First-principles data

HSE06 at r2SCAN's lattice gives a complex of sulfur at the arsenic position and hydrogen in an interstitial position (S_As–H_i) in zincblende GaAs (F-43m, cubic) (charge 0, C3v symmetry, local vibrational mode: the 3rd highest of 4, 2-fold degenerate) (remark: may lie within the host's longitudinal optical band) a harmonic wavenumber for a supercell of 64 lattice sites with single-k-point sampling of 303 cm-1.